DFT results

Within DFT-r2SCAN, Y₂Ir₂In (space group Cmmm, orthorhombic) is found to have a net magnetization of 0.00 Bohr magnetons per atom.
Within DFT-PBEsol, Zr₆FeIn₂ (space group P6̄2m, hexagonal) is found to have a net magnetization of 0.00 Bohr magnetons per atom.
Within r2SCAN+rVV10, NaSnTeI (space group P4/nmm, tetragonal) is found to have a net magnetization of 0.00 Bohr magnetons per atom.
LiBaTaO₄ (space group I4̄, tetragonal) was studied in DFT-HSE06, where its net magnetization equals 0.00 Bohr magnetons per atom.
Within DFT-PBE, Ta2PdSi (space group I4/mcm) is found to have a net magnetization of 0.00 Bohr magnetons per atom.
Within r2SCAN+rVV10, K₂NiCl₆ (space group Fm3̄m, cubic) is found to have a net magnetization of 0.44 Bohr magnetons per atom.
Within DFT-r2SCAN, TlSr₂O₃Br (space group P6̄m2, hexagonal) is found to have a net magnetization of 0.00 Bohr magnetons per atom.
Within DFT-r2SCAN, BaNi4Se6 (space group C2/m) is found to have a net magnetization of 0.00 Bohr magnetons per atom.
Within DFT-r2SCAN, Ca₂MgWO₆ (space group R3, rhombohedral) is found to have a net magnetization of 0.00 Bohr magnetons per atom.
Li₄Y₃Mg₃Si₄ (space group Immm, orthorhombic) was studied in DFT-PBE, where its net magnetization equals 0.00 Bohr magnetons per atom.
ZrPd₃ (space group Pm3̄m, cubic) was studied in DFT-r2SCAN, where its net magnetization equals 0.00 Bohr magnetons per atom.
Within DFT-r2SCAN, Ir₂CoSi (space group Pnma, orthorhombic) is found to have a net magnetization of 0.00 Bohr magnetons per atom.
Within DFT-r2SCAN, Ga₂Se₂S (space group Cc, monoclinic) is found to have a net magnetization of 0.00 Bohr magnetons per atom.
Ba₂CuO₂I₂ (space group I4/mmm, tetragonal) was studied in DFT-r2SCAN, where its net magnetization equals 0.00 Bohr magnetons per atom.
O3-NaScO₂ was studied in DFT-PBE, where its net magnetization equals 0.00 Bohr magnetons per atom.
Within DFT-r2SCAN, LiV₂O₄ spinel is found to have a net magnetization of 0.43 Bohr magnetons per atom.